First-principles data

Compound & Method & Remark & Result \\
\hline
Fm-3m ThN(111) on C2/m Lu2Si2O7(110), fit 2 & r²SCAN+rVV10 & this method failed a lab check: work of separation & ideal work of separation 1.19 J m⁻² \\
TaSb₂(001) [C2/m]/HfRu(110) [Pm-3m] & r²SCAN+rVV10 & - & ideal work of separation 3.57 J m⁻²; shortest nearest-neighbour distance across the interface 2.53 Å; Φ(TaSb₂) − Φ(HfRu) -0.684 eV \\
I4/mmm ZrH2(112) on Pnna GeAsSe(001) & r²SCAN+rVV10 & this method failed a lab check: work of separation & ideal work of separation 1.11 J m⁻² \\
P212121 BaSiO3(001) on I-42d CuGaS2(103) & r²SCAN+rVV10 & - & ideal work of separation 0.775 J m⁻²; shortest nearest-neighbour distance across the interface 1.91 Å; interfacial dipole -2.87 eV \\
P63/mmc Ti(10-10) on R-3m Sb(01-15), fit 3 & r²SCAN+rVV10 & - & ideal work of separation 2.55 J m⁻²; shortest nearest-neighbour distance across the interface 2.61 Å; Φ(Ti) − Φ(Sb) -0.228 eV \\
Fm-3m ZrN(100) on I41/amd YSi2(001) & r²SCAN+rVV10 & - & ideal work of separation 1.91 J m⁻²; shortest nearest-neighbour distance across the interface 2.21 Å; Φ(ZrN) − Φ(YSi₂) -2.45 eV \\
Pt(110) [Fm-3m]/NaErS₂(10-14) [R-3m], coincidence cell 2 & r²SCAN+rVV10 & this method failed a lab check: work of separation & ideal work of separation 2.10 J m⁻² \\
Rb₂O(110) [Fm-3m]/GaAs(110) [F-43m], coincidence cell 3 & r²SCAN+rVV10 & - & ideal work of separation 0.924 J m⁻²; shortest nearest-neighbour distance across the interface 1.79 Å; interfacial dipole -2.00 eV \\
BaZnO₂(0001) [P3₁21]/Cu₃AsS₄(110) [Pmn2₁] & r²SCAN+rVV10 & - & ideal work of separation 0.870 J m⁻²; shortest nearest-neighbour distance across the interface 1.89 Å; interfacial dipole -1.13 eV \\
TaB₂(0001) [P6/mmm]/AlGaAs₂(100) [P-4m2] [zincblende (110)], coincidence cell 2 & r²SCAN+rVV10 & this method failed a lab check: work of separation & ideal work of separation 2.90 J m⁻² \\
Cu(110) [Fm-3m]/As₂Se₃(010) [P2₁/c] & r²SCAN+rVV10 & this method failed a lab check: work of separation & ideal work of separation 1.34 J m⁻² \\
CdGeAs₂(100) [I-42d]/CaTa₄O₁₁(11-20) [P6₃22] & r²SCAN+rVV10 & - & ideal work of separation 0.897 J m⁻²; shortest nearest-neighbour distance across the interface 1.84 Å; interfacial dipole 0.906 eV \\